Q: What does HSE06 give for an interstitial Tc atom in Si (charge 0, spin 1/2, about D2d symmetry, nucleus: Si with 4 Si at 2.36 Å, 6.08 Å from the atom with the most spin, mean of 8 alike) (remark: sensitive to the k-mesh; the isotropic part lacks core polarization)?
A: The eigenvalue of A(²⁹Si) closest to zero is -3.30 MHz, the ²⁹Si A-tensor principal component of second-largest magnitude is -3.37 MHz and the ²⁹Si principal hyperfine coupling constant of largest magnitude is -4.86 MHz.

Q: What does HSE06 give for a defect pair of a C monovacancy and a Mg-for-Si substitution in 4H-SiC (space group P6$_{3}$mc, hexagonal) (4H polytype, charge -1, spin 1/2, on the hexagonal site of C and the quasi-cubic site of Si, about Cs symmetry, nucleus: Si with 4 C at 1.88 to 1.89 Å, 3.03 Å from the atom with the most spin, mean of 2 alike) (remark: the isotropic part lacks core polarization)?
A: The eigenvalue of A(²⁹Si) closest to zero is -20.1 MHz, the ²⁹Si A-tensor principal component of second-largest magnitude is -20.7 MHz and the ²⁹Si principal hyperfine coupling constant of largest magnitude is -26.3 MHz.